First-principles data

BaIn (space group Cmcm) by r²SCAN (remark: doubtful: it relaxed to a cell whose proportions differ from the given one's by over 8%) -> density of states within about 0.4 eV of the Fermi energy 0.807 states/eV per atom, relative total energy (P-1 phase taken as zero) 26.62 meV/atom
MnRu5Sn6 (space group C2/m, monoclinic) by GGA-PBEsol -> density of states within about 0.4 eV of the Fermi energy 0.853 states/eV per atom, near-E_F spin polarization -10.18 %, Hill-averaged shear modulus G_H 65.63 GPa, isotropic Young's modulus in the Voigt–Reuss–Hill (VRH) scheme 171.4 GPa, highest spin moment of any atom 3.207 μ_B, VRH Poisson's ratio 0.306
GaBi5 (space group C2/c), at 6 GPa by TASK -> density of states within about 0.4 eV of the Fermi energy 0.450 states/eV per atom
MnNi2In3 (space group P4/mmm) by HSE -> density of states within about 0.4 eV of the Fermi energy 0.296 states/eV per atom, highest spin moment of any atom 4.382 μ_B
TiNiAl6 (space group C2) by HSE -> density of states within about 0.4 eV of the Fermi energy 0.302 states/eV per atom
MnPd2 (space group Pnma) by TM -> density of states within about 0.4 eV of the Fermi energy 0.506 states/eV per atom, highest spin moment of any atom 3.864 μ_B [observed: ordered moment = 4 μB (orthorhombic, powder, for Mn, sample with 32 at% Mn, neutron diffraction)]
WAlO4 (space group P21/c, monoclinic) by vdW-DF2 -> density of states within about 0.4 eV of the Fermi energy 0.481 states/eV per atom
Fe5Pt6Mn (space group Cmmm, orthorhombic) by WC -> density of states within about 0.4 eV of the Fermi energy 0.852 states/eV per atom, near-E_F spin polarization -27.17 %, highest spin moment of any atom 3.607 μ_B
Ir3Fe3Pd (space group Cmcm), at 9 GPa by GGA-PBEsol -> density of states within about 0.4 eV of the Fermi energy 1.160 states/eV per atom, highest spin moment of any atom 2.398 μ_B
TiPtS2Se2 (space group P-3m1, trigonal) by r2SCAN+rVV10 -> density of states within about 0.4 eV of the Fermi energy 0.246 states/eV per atom
SrMnNiGe2 (space group C2, monoclinic) by SOGGA -> density of states within about 0.4 eV of the Fermi energy 0.725 states/eV per atom, near-E_F spin polarization -10.90 %, highest spin moment of any atom 3.335 μ_B
SrIn5O8 (space group F-43m, cubic) by HSE -> density of states within about 0.4 eV of the Fermi energy 0.081 states/eV per atom
W2Sn3S2Se8 (space group P3m1) by TASK -> density of states within about 0.4 eV of the Fermi energy 0.224 states/eV per atom
Y7Ir2Te2 (space group Imm2, orthorhombic) by r²SCAN -> density of states within about 0.4 eV of the Fermi energy 0.741 states/eV per atom
Sr2PtAuGa12 (space group I4/mmm, tetragonal), (100) in-plane biaxial strain of +1% by TASK -> density of states within about 0.4 eV of the Fermi energy 0.242 states/eV per atom
In5GaP2As4 (space group P4mm, tetragonal) by TM -> density of states within about 0.4 eV of the Fermi energy 0.475 states/eV per atom
ordered SnTaTe0.25Se0.75 (space group I4mm, tetragonal), +2% (001) biaxial strain, out-of-plane dimension fixed by rev-vdW-DF2 -> density of states within about 0.4 eV of the Fermi energy 0.403 states/eV per atom
RuAuNi4Si6 (space group Pmm2, orthorhombic) by HSE -> density of states within about 0.4 eV of the Fermi energy 0.214 states/eV per atom
MnTiSb2 (space group P-3m1, trigonal), moments aligned ↑↑↓ by GGA-PBEsol -> density of states within about 0.4 eV of the Fermi energy 0.896 states/eV per atom, near-E_F spin polarization -2.89 %, highest spin moment of any atom 2.910 μ_B, relative total energy (ferromagnetic start = 0) 80.14 meV per Mn atom
Nb2MnPd9 (space group P4/mmm, tetragonal) by PBEsol+SOC -> density of states within about 0.4 eV of the Fermi energy 0.638 states/eV per atom, highest spin moment of any atom 4.089 μ_B, magnitude of the largest atomic orbital magnetic moment 0.012 μ_B
TaFe2B (space group Cmcm, orthorhombic) by HSE -> density of states within about 0.4 eV of the Fermi energy 0.342 states/eV per atom, near-E_F spin polarization -0.45 %, highest spin moment of any atom 2.810 μ_B
Pb5SnS5Te (space group P3m1), -1% biaxial strain in the (0001) plane by LDA -> density of states within about 0.4 eV of the Fermi energy 0.065 states/eV per atom
Fe7Co5PtNi (space group P4mm, tetragonal) by r²SCAN -> density of states within about 0.4 eV of the Fermi energy 0.652 states/eV per atom, near-E_F spin polarization -60.96 %, highest spin moment of any atom 3.141 μ_B
ordered Ta1.5Nb0.5Mo (space group P4/mmm, tetragonal) by TM -> density of states within about 0.4 eV of the Fermi energy 0.979 states/eV per atom